Within DFT (PBE), B1 holmium arsenide (under biaxial strain of -1.5% in the (110) plane) (remark: not the ground state) is found to have a net moment of 1.92 μB/atom.

Fe₂CoNiB₂ (space group No. 42) (under biaxial strain of +1.5% in the (001) plane) was studied in RPBE, where its net moment equals 0.75 μB/atom.

Within DFT (r2SCAN), Sr₃Ru₂CoO₉ (space group No. 2) is found to have a net moment of 0.27 μB/atom.

Within DFT (PBEsol), NbW2ReSe8 (space group P3m1) is found to have a net moment of 0.04 μB/atom.

YMn₆Sn₆ (Y166) (space group No. 191) was studied in DFT (PBE), where its net moment equals 0.99 μB/atom.

Within hybrid DFT (HSE06), TiVS₃Se (space group No. 156) (constrained to the TiMoS₃Se lattice) is found to have a net moment of 0.17 μB/atom.

Within DFT (PBE), B1 ferrous oxide (under biaxial strain of +1% in the (001) plane) is found to have a net moment of 2.00 μB/atom.

Cs₂AgMn₃F₁₂ (space group No. 166) was studied in DFT (r2SCAN), where its net moment equals 0.67 μB/atom.